a shorted capacitor of polar (Pca21) HfO2 (111) between Ru(0001) electrodes, 6 cation planes thick, hcp Ru strained to fit the film, abrupt single-domain model, polarization counted from cubic fluorite
functional: r²SCAN+rVV10
remark: not checked against measurements
out-of-plane zero-field polarization of the structure in the film's middle (counted from cubic fluorite): 34.6 μC/cm²
electric displacement field in the film's middle: 35.2 μC/cm²
out-of-plane strain in the film's middle (relative to the bulk at the same in-plane lattice): 0.0 %
mean out-of-plane polar cation-anion offset in the bulk: 0.17 Å